Compound, Symmetry, Functional, Remark, ω_max(Γ) [cm^-1]
BaPtSb, P-6m2, DFT-PBEsol, without LO-TO splitting, 179